Simulation summary

DFT-PBEsol run on Al2NP [R-3m], C substituting for N, 1 in 7 (remark: doubtful) finished: electronic density of states near the Fermi level (within about 0.4 eV) = 0.178 states/eV per atom
DFT-PBE run on InSb [Cmcm] finished: electronic density of states near the Fermi level (within about 0.4 eV) = 0.408 states/eV per atom
WC run on Ta2NbGe6 [C222] finished: electronic density of states near the Fermi level (within about 0.4 eV) = 0.335 states/eV per atom
DFT-PBE run on rhombohedral AlCu [R-3m] finished: electronic density of states near the Fermi level (within about 0.4 eV) = 0.326 states/eV per atom
DFT (LDA) run on 3R-tantalum carbosulfide, substitutional Bi on the S site (Bi_S), sublattice concentration 1/14 finished: electronic density of states near the Fermi level (within about 0.4 eV) = 0.269 states/eV per atom
DFT-PBEsol run on monoclinic SnGe4 [Cm] finished: electronic density of states near the Fermi level (within about 0.4 eV) = 0.068 states/eV per atom
TPSS run on trigonal Ti2HfCN2 [P-3m1], neutral N interstitial (N_i), simulation box of 24 atoms finished: electronic density of states near the Fermi level (within about 0.4 eV) = 0.260 states/eV per atom
DFT (LDA) run on hexagonal TaMoS4 [P-6m2], substitutional As on the S site (As_S) (next to 3 Mo), sublattice concentration 1/16 (remark: doubtful) finished: electronic density of states near the Fermi level (within about 0.4 eV) = 0.460 states/eV per atom
r2SCAN+rVV10 run on orthorhombic ZrMoS4 [Pmma] finished: electronic density of states near the Fermi level (within about 0.4 eV) = 0.500 states/eV per atom
DFT (LDA) run on rhombohedral ZrNbCN [R3m] finished: electronic density of states near the Fermi level (within about 0.4 eV) = 0.327 states/eV per atom
GFN1-xTB (tight binding) run on rhombohedral GeSi7 [R3], neutral Ge vacancy (V_Ge), simulation box of 32 atoms finished: electronic density of states near the Fermi level (within about 0.4 eV) = 0.289 states/eV per atom
DFT-PBEsol run on rhombohedral Ti2CN [R-3m], substitutional Se on the N site (Se_N), doped with 25% selenium finished: electronic density of states near the Fermi level (within about 0.4 eV) = 0.357 states/eV per atom